First-principles data

crystal & case & method & remark & stable charge with the Fermi level at the VBM of GaN [e] & stable charge with the Fermi level at the CBM of GaN [e] \\
\hline
interstitial H in the near-interface region of the SiO$_2$/GaN(1-100) system & 5.3 Å into the GaN from interface 1, bonded to 1 N at charge +1, bonded to 3 Ga at charge -1 & TASK & one site in one model; shallow levels aren't counted; its depth differs with its charge & 1 & -1 \\